DFT results

Calculations on Co5Pd4Ni (P3m1) (+1% uniaxial strain along [1-100]) with DFT-PBEsol (remark: doubtful) yield a total magnetic moment per atom of 1.1 μB/atom.
With HSE12s, we obtain for Nb8Au (I4/mmm) (+2% biaxial strain in the (001) plane) an electronic density of states near the Fermi level (within about 0.2 eV) of 0.739 states/eV per atom, a strain-induced change in total energy of 11.21 meV atom⁻¹ and a mean in-plane stress σ_∥ (positive = tensile) of 4.848 GPa.
With RPA@r²SCAN, we obtain for HfZrSi2C4 (P3m1) a heat of formation of -0.1 eV/atom.
Calculations on face-centered cubic argon (-0.8% biaxial strain in the (111) plane) with DSH (remark: doubtful: the differences between the cells may be largely numerical noise or rounding) yield a computed lowest direct band-gap energy E_dir of 14.70 eV. When unstrained Ar (solid, Fm-3m) is measured, the band gap is 13.85 eV (exciton series limit, solidified gas, electron energy loss).
With HSE06+D3(BJ), we obtain for C8H12O4 (P-1) a computed VBM–CBM gap of 5.1 eV.
With LAK, we obtain for L12 Pt3Al (-1.6% biaxial strain in the (110) plane) a cell volume per atom of 15 Å³ per atom.
Calculations on YCu3B2 (P6/mmm) with SevenNet-0 (machine-learned potential) yield a cell volume per atom of 12 Å³ per atom.
Calculations on SrLaFe2O5 (P4/mmm) with DFT-PBEsol yield an isotropic aggregate V_S of 3.354 km s⁻¹ and a Debye temperature Θ_D from the average sound velocity of 483.1 K.